Simulation summary

1. BiGaO3 in P4mm: MACE-MPA-0+D3(BJ) (machine-learned potential) formation energy -1.78 eV/atom
2. AlSBr in C2/m: RPA@r2SCAN energy relative to the P21/m phase -6.44 meV atom⁻¹
3. Co6Hf4InMg3 in Pm: DFT-r2SCAN (remark: doubtful: the average over energy may be far from the value at the Fermi level itself, and can even change the other way) DOS within ~0.4 eV of EF 0.801 states/eV per atom
4. La2RhAl4Ge2 in I4/mmm: DFT-PBEsol (remark: without LO-TO splitting) highest Γ-point phonon frequency 371 cm-1
5. Mo4C3 in R-3m: HSE12+SOC DOS within ~0.2 eV of EF 0.323 states/eV per atom
6. Ti2CrPt9 in P4/mmm, -1% biaxial strain in the (110) plane: DFT-r2SCAN DOS within ~0.4 eV of EF 0.625 states/eV per atom, spin polarisation near the Fermi level 36.49 %, largest local spin magnetic moment μ_spin 3.416 μ_B
7. TaZr2Te6 in C2/m, applied [100]–[010] shear of +3%: OFR2 computed band gap 0.00 eV
8. AlIn3Sb4 in C2/c: PET-MAD-S 1.6 (machine-learned potential) ΔE relative to the C2/m ordered structure (42% unlike pairs) -0.328 meV atom⁻¹